Zn5SSe4 (space group R3m), (11-20) surface, 8.0 Å film | PBE | surface energy γ: 0.31 J/m²
(010) SrZn$_{2}$Si$_{2}$ surface (space group Imm2, #44), 6.6 Å film | PBEsol | surface energy γ: 0.98 J/m²
(100) orthorhombic TiNiSi surface, 9.1 Å film | PET-OMat-S (machine-learned potential) | surface energy γ: 2.50 J/m²
PdAg2 (space group Immm), (001) surface, 13.0 Å film | PBEsol (remark: doubtful: it includes the strain energy of another functional's geometry) | surface energy γ: 1.31 J/m²